First-principles data

a-ZrO<sub>2</sub>/a-Al<sub>2</sub>O<sub>3</sub> stack, O atom (bonded to 3 Zr at 2.05 to 2.17 Å; 2.3 Å from the defect's centre; 0.8 Å into the amorphous ZrO2 from the interface) at interstitial H (charge -1; 0.1 Å into the amorphous Al2O3 from the interface) in a stack by HSE06 (remark: one small model of the interface) → ground-state IAO charge of O -0.75 e